Calculated properties

With PBE0-D3(BJ), we obtain for the gas-phase reaction Ni(CO)2 → Ni(CO) + CO a reactant Ni-C distance to the leaving group of 1.748 Å, a cumulative Wiberg-Mayer bond order of the leaving ligand to the remaining fragment of 0.86, a relaxed stretching force constant of the bond being broken of 280 N/m, a Q$_{Bader}$(L), L = leaving ligand, reactant geometry of -0.18 e and an unrelaxed electronic dissociation energy of 207 kJ mol⁻¹.